{"compound": "HfSiO4", "space_group": "I41/amd", "system": "B on Si's site next to P on Si's site, charge 0, Cs symmetry, local vibrational mode: the highest of 6", "method": "DFT (r2SCAN)", "remark": "may lie within the host's longitudinal optical band", "mode kinetic energy fraction on the defect P": 0.31, "KE(O)/KE(mode) for O at 1.54 Å from defect P (maximum over 4 such atoms)": 0.15, "fractional contribution to the mode's kinetic energy from the 2nd largest contributor of 4 oxygen atoms 1.54 Å from the defect's phosphorus": 0.12, "fractional contribution to the mode's kinetic energy from the 3rd largest contributor of 4 oxygen atoms 1.54 Å from the defect's phosphorus": 0.10, "proportion of the mode's vibrational kinetic energy localized on one O neighbor 1.54 Å from the P of the defect (4th highest of 4 such neighbors)": 0.10, "inclination to the c axis of the motion of the phosphorus atom in the defect [deg]": 3}